formula & space group & system & theory & remark & result \\
\hline
Cu & Fm3̄m, no. 225 & r2SCAN structure & LAK + Boltzmann transport with a constant relaxation time & the same calculation in r2SCAN missed its lab check on Hall coefficients for a constant mean free path & normal Hall coefficient at 295 K (low field, negative for n-type conduction) -0.444 ×10⁻¹⁰ m³/C \\
rock-salt YBi & Fm-3m & r2SCAN structure & PBEsol + Boltzmann transport with a constant relaxation time & the same calculation in r2SCAN missed its lab check on Hall coefficients for a constant mean free path; without dispersion, so weakly bound layers or chains may lie too far apart; the mean Hall coefficient's sign depends on the scattering that is assumed & normal Hall coefficient at 295 K (low field, negative for n-type conduction) 6.72 ×10⁻¹⁰ m³/C \\
calcium beryllium germanide (CaBe₂Ge₂) & P4/nmm, no. 129 & r2SCAN structure & r2SCAN+SOC + Boltzmann transport with a constant relaxation time & the same calculation in r2SCAN missed its lab check on Hall coefficients for a constant mean free path; so anisotropic that a polycrystal's value can lie far from the mean & ordinary Hall coefficient for B ∥ a and ω_cτ ≪ 1 at 295 K (R_H < 0 for electrons) 4.38 ×10⁻¹⁰ m³/C; initial slope dρ_H/dB of the ordinary Hall resistivity at 295 K for B ∥ c (negative if electron-like) 1.14 ×10⁻¹⁰ m³/C; low-field ordinary Hall constant at 295 K, averaged over field directions (positive if hole-like) 3.30 ×10⁻¹⁰ m³/C \\
Al & Fm3̄m, no. 225 & r2SCAN structure & r2SCAN + Boltzmann transport with a constant relaxation time & this method missed its lab check on Hall coefficients for a constant mean free path & normal Hall coefficient at 295 K (low field, negative for n-type conduction) 0.010 ×10⁻¹⁰ m³/C \\
sodium calcium tantalum oxide (Na₂Ca₂Ta₃O₁₀) & I4/mmm, no. 139 & r2SCAN structure & r2SCAN + Boltzmann transport with a constant relaxation time & this method missed its lab check on Hall coefficients for a constant mean free path; the mean Hall coefficient's sign depends on the scattering that is assumed; may not be converged; so anisotropic that a polycrystal's value can lie far from the mean; numerically unsure, as it hardly conducts in one direction & ordinary Hall coefficient for B ∥ a and ω_cτ ≪ 1 at 295 K (R_H < 0 for electrons) 9.28 ×10⁻¹⁰ m³/C; initial slope dρ_H/dB of the ordinary Hall resistivity at 295 K for B ∥ c (negative if electron-like) -14.4 ×10⁻¹⁰ m³/C; low-field ordinary Hall constant at 295 K, averaged over field directions (positive if hole-like) 1.39 ×10⁻¹⁰ m³/C \\
BaBi3 & Pm-3m & r2SCAN structure & r2SCAN + Boltzmann transport with a constant mean free path & this method missed its lab check; without dispersion, so weakly bound layers or chains may lie too far apart; the lattice has imaginary phonons at 295 K in one or more functionals; the bands' parts of the mean Hall coefficient nearly cancel, so unequal scattering could change even its sign & normal Hall coefficient at 295 K (low field, negative for n-type conduction) 1.27 ×10⁻¹⁰ m³/C \\
AlB2-type HfB2 & P6/mmm & - & r2SCAN + Boltzmann transport with electron-phonon scattering & this method missed its lab check on Hall coefficients for a constant mean free path & ordinary Hall coefficient for B ∥ a and ω_cτ ≪ 1 at 295 K (R_H < 0 for electrons) -20.6 ×10⁻¹⁰ m³/C; initial slope dρ_H/dB of the ordinary Hall resistivity at 295 K for B ∥ c (negative if electron-like) -11.4 ×10⁻¹⁰ m³/C; low-field ordinary Hall constant at 295 K, averaged over field directions (positive if hole-like) -17.5 ×10⁻¹⁰ m³/C; μ_Hall (295 K, e-ph scattering only, from direction-averaged quantities) 360 cm² V⁻¹ s⁻¹ \\
MgAl2 & I41/amd & r2SCAN structure & r2SCAN + Boltzmann transport with a constant relaxation time & this method missed its lab check on Hall coefficients for a constant mean free path & ordinary Hall coefficient for B ∥ a and ω_cτ ≪ 1 at 295 K (R_H < 0 for electrons) 0.036 ×10⁻¹⁰ m³/C; initial slope dρ_H/dB of the ordinary Hall resistivity at 295 K for B ∥ c (negative if electron-like) -0.087 ×10⁻¹⁰ m³/C; low-field ordinary Hall constant at 295 K, averaged over field directions (positive if hole-like) -0.005 ×10⁻¹⁰ m³/C \\